Computed values

With r2SCAN+rVV10, we obtain for the reaction SiH3CH3(g) → SiH2CH3* + H* (dissociative adsorption) at two neighbouring top atoms (bare Si and bare Si) on otherwise H-covered Si(111) (1.15 nm² cell) a zero-point vibrational contribution to the activation energy out of the adsorbed precursor state of -0.03 eV, a zero-point energy correction to the transition-state energy relative to the separated reactants of -0.02 eV, a ZPE correction to the adsorption energy of the unreacted adsorbed state of 0.01 eV and a ZPE contribution to the overall reaction energy, from the separated reactants to the product of 0.05 eV. Calculations on the reaction O-AlBr2* + H → O-AlBr* + HBr (ligand's removal by a hydrogen atom; following O-H* + AlBr3 → O-AlBr2* + HBr; the grafted Al is bonded to one O and one OH of the surface) on (101)-oriented alpha-cristobalite SiO2 with a silanol number of 4.9 OH/nm2 (all single silanols) (1.63 nm² cell) with r2SCAN+rVV10 yield a ZPVE correction to ΔE‡ referenced to the adsorbed reactants of 0.08 eV, a zero-point energy correction to the transition-state energy relative to the separated reactants of 0.12 eV and a ΔZPVE from isolated reactants to isolated products of 0.12 eV. Calculations on the reaction O-Hf(NEtMe)3* + H2O → O-Hf(NEtMe)2(OH)* + HNEtMe (co-reactant's ligand exchange; following O-H* + Hf(NEtMe)4 → O-Hf(NEtMe)3* + HNEtMe; the grafted Hf is bonded to one O and two OH of the surface) on α-Al2O3(0001), hydroxylated, 15.3 bridging OH groups/nm² (1.37 nm² cell) with r2SCAN+rVV10 yield a zero-point vibrational contribution to the activation energy out of the adsorbed precursor state of -0.13 eV, a zero-point energy correction to the transition-state energy relative to the separated reactants of -0.04 eV, a ZPE correction to the adsorption energy of the unreacted adsorbed state of 0.09 eV and a difference in zero-point energy between the separated products and the separated reactants (products minus reactants) of 0.12 eV. Calculations on the reaction SnH2* → Sn* + H2(g) (elimination from an adsorbed fragment; the group's H leaves with one of its own H atoms) bridging the two atoms of one dimer (Ge and Ge) on otherwise clean silicon (001)-(2×1) surface whose top atomic layer is germanium (2.36 nm² cell) with r2SCAN+rVV10 (remark: the surface rearranged as it relaxed) yield a ΔE_ZPE for the forward barrier, measured from the beginning of the path of -0.04 eV and a zero-point energy correction to the reaction energy to the separated products of -0.08 eV. Calculations on the reaction SiCl2(g) + Cl* → SiCl3* (insertion in a surface bond) at a surface Ge atom on Cl-terminated Ge(111) (1.25 nm² cell) with r2SCAN+rVV10 yield a zero-point vibrational contribution to the activation energy out of the adsorbed precursor state of 0.01 eV, a zero-point energy correction to the transition-state energy relative to the separated reactants of 0.03 eV, a ZPE correction to the adsorption energy of the unreacted adsorbed state of 0.01 eV and a ZPE contribution to the overall reaction energy, from the separated reactants to the product of 0.07 eV. Calculations on the etch step *HfF4 + *O + HF(g) + HF(g) → *HfF4-F + *O-H + HF(g) (HF splitting its H-F bond over HfF4 and O, with a second HF as the proton's relay) on amorphous HfO2 surface with an F coverage of 6.7 nm⁻² (at a site where one Hf atom starts bonded to O at 1.96, O at 2.03, O at 2.03, F at 2.16, F at 2.18, F at 2.25, F at 2.43 Å, 1.19 nm² cell) with r2SCAN+rVV10 (remark: one patch of a glass that a learned potential made; one site of one small amorphous model; the saddle covers only a later part of the step; the saddle may be that of another motion; the surface is metastable, as it has a lower form) yield a ZPE(TS) − ZPE(IS), with IS the start of the reaction path of -0.01 eV and a zero-point energy correction to the transition-state energy, relative to the separated reactants of 0.16 eV.